Crystal & Space group & Method & Remark & Result \\
\hline
Cr1 Cu1 O6 Sb1 & #102 & r2SCAN+U & - & ∂Eg/∂p 9.4 meV/GPa; theoretical ∂Eg/∂(ln V) -2.01 eV; theoretical aV (lowest direct gap) -2.72 eV; normalized volume derivative of the magnetic moment, (V/M)(dM/dV) 0.67; bulk modulus 215 GPa \\
Ba3 O7 Ti2 & #42 & r2SCAN & - & ∂Eg/∂p -59.1 meV/GPa; theoretical ∂Eg/∂(ln V) 5.88 eV; theoretical aV (lowest direct gap) 8.30 eV; bulk modulus 99.5 GPa \\
Ba2CaIn2P4 & C2/m & r2SCAN+rVV10 & - & ∂Eg/∂p -39.1 meV/GPa; theoretical ∂Eg/∂(ln V) 1.88 eV; theoretical aV (lowest direct gap) 1.93 eV; bulk modulus 48.1 GPa \\
cubic perovskite NdAlO3 & #221 & r2SCAN & 4f levels left out & ∂Eg/∂p 6.3 meV/GPa; theoretical ∂Eg/∂(ln V) -1.38 eV; theoretical aV (lowest direct gap) -0.93 eV; bulk modulus 219 GPa \\
Cu3 In1 O6 & #65 & r2SCAN & - & ∂Eg/∂p -2.4 meV/GPa; theoretical ∂Eg/∂(ln V) 0.46 eV; theoretical aV (lowest direct gap) 0.46 eV; normalized volume derivative of the magnetic moment, (V/M)(dM/dV) 0.02; bulk modulus 188 GPa \\
Lu1 O3 Ti1 & #9 & r2SCAN+U & - & ∂Eg/∂p -13.9 meV/GPa; theoretical ∂Eg/∂(ln V) 2.31 eV; theoretical aV (lowest direct gap) 1.41 eV; bulk modulus 166 GPa \\
Br2 Cl4 Tl2 V1 & #12 & r2SCAN+U+rVV10 & - & ∂Eg/∂p -88.3 meV/GPa; theoretical ∂Eg/∂(ln V) 1.98 eV; theoretical aV (lowest direct gap) 1.28 eV; normalized volume derivative of the magnetic moment, (V/M)(dM/dV) 0.02; bulk modulus 22.5 GPa \\
Ba2 Bi2 Ca1 & #72 & r2SCAN+rVV10 & - & ∂Eg/∂p -66.1 meV/GPa; theoretical ∂Eg/∂(ln V) 1.78 eV; theoretical aV (lowest direct gap) 1.78 eV; bulk modulus 26.9 GPa \\